Simulation summary

compound, symmetry, theory, result
tetragonal MgRh4, "I4/m, tetragonal", DFT (r2SCAN), interband ε_2 at 0.5 eV 143; interband ε_2 at 0.75 eV 100; interband ε_2 at 1 eV 84; interband ε_2 at 1.25 eV 73; interband ε_2 at 1.5 eV 63; interband ε_2 at 2 eV 35
Cu5SiSb, P4/mmm, DFT (r2SCAN), shear elastic modulus 45.1 GPa; modulus of elasticity in tension 121 GPa; negative ratio of transverse to axial strain 0.34; density ρ 7.88 g/cm^3; bulk modulus 124 GPa; elastic anisotropy index Aᵁ 0.71